wurtzite GaN co-doped with Mg (8.33% of cation sites) and Zr (8.33% of cation sites), (0001) film at -2% biaxial strain, one quasi-random Ga40Mg4Zr4N48 cell, uniform polarization reversal through the layered hexagonal structure / r2SCAN+rVV10 (remark: not checked against measurements) / energy barrier for polarization reversal: 543.4 meV per formula unit / energy of the switched state referenced to the as-built state, dopants staying on the same sites: 4.1 meV per formula unit / switched charge density along c divided by two (P_s): 135.3 μC/cm²
ferroelectric orthorhombic (Pca2_1) Hf₀.₅Zr₀.₅O₂ with 1.56% uncompensated oxygen vacancies (per O site), (111) film at 0% biaxial strain, one quasi-random Hf16Zr16O63 cell, uniform polarization reversal through the tetragonal structure / r2SCAN meta-GGA (remark: not checked against measurements) / energy barrier for polarization reversal: 59.8 meV per formula unit / energy of the switched state referenced to the as-built state, dopants staying on the same sites: -0.3 meV per formula unit / switched charge density along c divided by two (P_s): 52.6 μC/cm²
polar Pca2₁ HfO₂ containing Ba on 6.25% of cation sites together with compensating O-site vacancies on 3.12% of O sites, (001) film at +2% biaxial strain, one quasi-random Hf30Ba2O62 cell, lowest unconstrained path found for polarization reversal in 32 formula units / r2SCAN+rVV10 (remark: not checked against measurements) / energy barrier for polarization reversal: 31.6 meV per formula unit
wurtzite AlN co-doped with Mg (8.33% of cation sites) and V (4.17% of cation sites), stress-free, one quasi-random Al42Mg4V2N48 cell, lowest unconstrained path found for polarization reversal in 48 formula units / DFT (PBEsol) (remark: not checked against measurements) / energy barrier for polarization reversal: 81.7 meV per formula unit